amorphous Al₂O₃ with 7.2 OH/nm², reaction Hf(MeCp)2Me2 → Hf(MeCp)2Me* + Me* (Hf(MeCp)2Me2 = dimethylbis(methylcyclopentadienyl)hafnium), lateral cell area 2.22 nm², under 10 Pa of gas / transition-state theory on r2SCAN+rVV10 (remark: this method missed its lab check on sticking probabilities; a lower path may exist; includes a surface proton's move; one patch of a glass that a learned potential made; the product can fall back, so it assumes a further step that takes 1 s; the slab has a lower form; with estimated vibrations) / log10 of the net rate per site in s⁻¹, ignoring competing reactions (150 °C) -11.5 / log10 of the net rate per site in s⁻¹, ignoring competing reactions (250 °C) -12.4 / log10 of the net rate per site in s⁻¹, ignoring competing reactions (350 °C) -13.0 / log10 of the net rate per site in s⁻¹, ignoring competing reactions (450 °C) -13.4
amorphous TiO₂ with 4.1 OH/nm², reaction O-H* + Hf(OtBu)4 → O-Hf(OtBu)3* + tBuOH (Hf(OtBu)4 = tetrakis(tert-butoxo)hafnium), lateral cell area 1.46 nm², under 10 Pa of gas / transition-state theory on ωB97M-V//r2SCAN+rVV10 (remark: r2SCAN+rVV10 missed its lab check on sticking probabilities; an upper limit; crowded by its periodic images; no saddle was found; one patch of a glass that a learned potential made; the path is probably at a poor site) / log10 of the net rate per site in s⁻¹, ignoring competing reactions (150 °C) 3.9 / log10 of the net rate per site in s⁻¹, ignoring competing reactions (250 °C) 4.0 / log10 of the net rate per site in s⁻¹, ignoring competing reactions (350 °C) 4.0 / log10 of the net rate per site in s⁻¹, ignoring competing reactions (450 °C) 4.0
bare Ru(0001), reaction Ru(EtCp)2 → C14H17Ru* + H* (by C-H scission; Ru(EtCp)2 = bis(ethylcyclopentadienyl)ruthenium) at a full inhibitor layer of isopropanol (bound by iPrOH → C3H7O* + ½ H2; 3.8 per nm²), 1.57 nm² cell, gas at 10 Pa / transition-state theory on rev-vdW-DF2//r2SCAN+rVV10 (remark: not checked against measurements; an unconfirmed saddle; assumes that the H is carried off; the inhibitors move aside, over an unknown barrier; with estimated vibrations) / log10 of the net rate per site in s⁻¹, ignoring competing reactions (150 °C) -7.5 / log10 of the net rate per site in s⁻¹, ignoring competing reactions (250 °C) -6.4 / log10 of the net rate per site in s⁻¹, ignoring competing reactions (350 °C) -5.6
β-phase Si₃N₄(0001) covered by 6.0 OH and 6.0 NH per nm², reaction O-H* + Ru(EtCp)2 → O-Ru(EtCp)* + EtCpH (Ru(EtCp)2 = bis(ethylcyclopentadienyl)ruthenium) at a full inhibitor layer of bis(dimethylamino)dimethylsilane (bound by SiMe2(NMe2)2 + H* → SiC4H12N* + C2H7N; 2.0 per nm²), less one molecule per cell,, lateral cell area 1.50 nm², under 10 Pa of gas / transition-state theory on rev-vdW-DF2//r2SCAN+rVV10 (remark: not checked against measurements; from a constrained structure, not a true saddle; the slab has a lower form; with estimated vibrations) / log10 of the net rate per site in s⁻¹, ignoring competing reactions (150 °C) -15.4 / log10 of the net rate per site in s⁻¹, ignoring competing reactions (250 °C) -11.5 / log10 of the net rate per site in s⁻¹, ignoring competing reactions (350 °C) -8.8
amorphous Si2N2O with 1.7 NH2, 3.4 OH and 3.4 NH per nm², reaction Hf(NMe2)4 → HfC8H24N4(H)* (in which the surface's O-H bond parts, with what it took from the surface in brackets; Hf(NMe2)4 = tetrakis(dimethylamido)hafnium), 1.18 nm² cell, gas at 10 Pa / transition-state theory on r2SCAN+rVV10 (remark: this method missed its lab check on sticking probabilities; crowded by its periodic images; from a constrained structure, not a true saddle; its edge-sharing tetrahedra may be unusually reactive; one patch of a glass that a learned potential made; the adsorbed molecule has a nearly broken bond; the product can fall back, so it assumes a further step that takes 1 s; the slab has a lower form; with estimated vibrations) / log10 of the net rate per site in s⁻¹, ignoring competing reactions (150 °C) -2.9 / log10 of the net rate per site in s⁻¹, ignoring competing reactions (250 °C) -6.5 / log10 of the net rate per site in s⁻¹, ignoring competing reactions (350 °C) -8.9 / log10 of the net rate per site in s⁻¹, ignoring competing reactions (450 °C) -10.6
SiOCH, modeled as methylated amorphous SiO₂ with 2.8 Si-CH₃ and 1.4 OH per nm², reaction O-H* + RuCpEt(CO)2 → O-Ru(C5H5)(CO)2* + C2H6 (RuCpEt(CO)2 = dicarbonyl(cyclopentadienyl)(ethyl)ruthenium), lateral cell area 1.45 nm², under 10 Pa of gas / transition-state theory on HSE06-D3(BJ)//r2SCAN+rVV10 (remark: r2SCAN+rVV10 missed its lab check on sticking probabilities; a lower path may exist; one patch of a glass that a learned potential made; the slab may have a lower form; with estimated vibrations) / log10 of the net rate per site in s⁻¹, ignoring competing reactions (150 °C) -10.8 / log10 of the net rate per site in s⁻¹, ignoring competing reactions (250 °C) -9.0 / log10 of the net rate per site in s⁻¹, ignoring competing reactions (350 °C) -7.8 / log10 of the net rate per site in s⁻¹, ignoring competing reactions (450 °C) -6.8
amorphous HfO2 with 6.7 OH per nm², reaction aniline → aniline* (which only swaps a proton with the surface), 1.19 nm² cell, gas at 10 Pa / transition-state theory on rev-vdW-DF2//r2SCAN+rVV10 (remark: this method missed its lab check on sticking probabilities; one patch of a glass that a learned potential made; other bonds change too; the product can fall back, so it assumes a further step that takes 1 s; the saddle may be that of another motion; the step only swaps a proton, and leaves the molecule whole; with estimated vibrations) / log10 of the net rate per site in s⁻¹, ignoring competing reactions (150 °C) -1.3 / log10 of the net rate per site in s⁻¹, ignoring competing reactions (250 °C) -3.2 / log10 of the net rate per site in s⁻¹, ignoring competing reactions (350 °C) -4.9 / log10 of the net rate per site in s⁻¹, ignoring competing reactions (450 °C) -6.2
bare W(110), reaction [C5HF6O2]* + Mo(CO)6 → [C5HF6O2]Mo(CO)5* + CO at a full inhibitor layer of hexafluoroacetylacetone (enol) (bound by Hhfac → C5HO2F6* + ½ H2; 2.0 per nm²), 1.48 nm² cell, gas at 10 Pa / transition-state theory on optB88-vdW//r2SCAN+rVV10 (remark: not checked against measurements; from a constrained structure, not a true saddle; other bonds change too; the top may be a constrained point on the way into the layer; with estimated vibrations) / log10 of the net rate per site in s⁻¹, ignoring competing reactions (150 °C) -6.3 / log10 of the net rate per site in s⁻¹, ignoring competing reactions (250 °C) -5.5 / log10 of the net rate per site in s⁻¹, ignoring competing reactions (350 °C) -4.9